Simulation summary

According to PBEsol on HSE06 geometries, the Zn_Al-Ca_Al associate in α-aluminium oxide (charge -1, spin 1/2, about C1 symmetry, nucleus: Al with 6 O at 1.85 to 1.98 Å, 1.85 Å from the atom with the most spin) (remark: the isotropic part lacks core polarization) has an a_iso(²⁷Al) of -12.2 MHz and a ²⁷Al anisotropic hyperfine constant b (A∥ = a + 2b) of 0.68 MHz.
At the optB86b-vdW on r²SCAN geometries level, the In_i defect in tantalum diboride (P6/mmm, hexagonal) (remark: not checked against measurements; it pushes an atom of B off its site) shows a heat of solution of In from bulk indium of 12.29 eV.